formula  space group  functional  elastic Debye temperature [K]
Cd2Mg3S3Se2  R3m  LDA  235.2
NaIrTe2  P-3m1  PBEsol  212.0
RbKZn$_{2}$Sb$_{2}$  P-3m1  PBEsol  222.1
Cu2SiS3  Imm2  HSEsol  398.7
Al$_{4}$As$_{5}$Ga  I$\bar{4}$m2, no. 119  GFN1-xTB (tight binding)  309.4
As$_{3}$In$_{5}$P$_{2}$  Imm2, no. 44  PET-OMat-S+D3(BJ) (machine-learned potential)  254.2
Cu$_{2}$GeSr  R$\bar{3}$m, no. 166  PBEsol  284.7
K2CaCl4  C2/m  HSE06  229.5
Sr2HfZrP4  P2/m  r2SCAN  382.1
HfSi$_{4}$TiW$_{2}$  Pm, no. 6  PBEsol  441.0
CuSnTi$_{2}$  P4/mmm, no. 123  PBEsol  364.9
ZrCuAl2  P4/mmm  HSE06  493.3
Al$_{2}$InSb$_{3}$  Pmn2$_{1}$, no. 31  PET-OMAD-S (machine-learned potential)  239.7
CaRuGa2  P4/mmm  HSE06  382.9
CSiW$_{2}$  Pmn2$_{1}$, no. 31  PBEsol  421.4
Ga$_{5}$N$_{3}$O$_{3}$  Pmm2, no. 25  PBEsol  427.4
Al$_{6}$AsP$_{3}$Sb$_{2}$  P1, no. 1  PET-MAD-S 1.6+D3(BJ) (machine-learned potential)  387.2
Li2HgGeS2Te2  C2  r2SCAN  202.5
HfTaNbAl9  Fmm2  PBEsol  538.2
CdF$_{10}$HgIn$_{2}$  P$\bar{1}$, no. 2  r2SCAN  206.2
CdPb$_{5}$Se$_{3}$Te$_{3}$  P3m1, no. 156  PBEsol  174.8
La$_{2}$O$_{6}$PbSn  R3, no. 146  r2SCAN  289.7
Al$_{2}$NP  Pmc2$_{1}$, no. 26  PET-MAD-S 1.6+D3(BJ) (machine-learned potential)  692.2
Pb4CdS5  R-3m  PBEsol  218.1
Mg2ZrTiN4  P2/m  PBEsol  825.7
CdPt$_{2}$Ru  P4/mmm, no. 123  PBEsol  309.7
AlScIn2N4  Cmmm  PBEsol  621.2
Ba$_{3}$Se$_{2}$Te  P$\bar{3}$m1, no. 164  PBEsol  199.5
Cu$_{2}$InNi  P4/mmm, no. 123  r2SCAN  327.3
Li2Ba2ZrSe5  C2/m  PET-OMat-S (machine-learned potential)  214.0
CdKO$_{2}$Rb  I4mm, no. 107  PBEsol  212.3
Cd5SeTe4  R3m  PBEsol  163.7